compound, space group, system, theory, density of states within about 0.4 eV of the Fermi level [states/eV per atom]
ZrIrAs, #44, -, DFT (PBEsol), 0.438
TaNb₄VC₃, #1, "neutral missing C atom (Va_C) (next to 4 Nb and 2 Ta), 36-atom cell", DFT (PBEsol), 0.518
β-Ti₃Au, #223, "Co atom occupying an Au lattice site (Co_Au), 25% Co", DFT (r2SCAN), 1.111
Y₂HfN₃, #164, "Ta atom occupying a Hf lattice site (Ta_Hf), 1 in 4", vdW-DF-cx, 0.224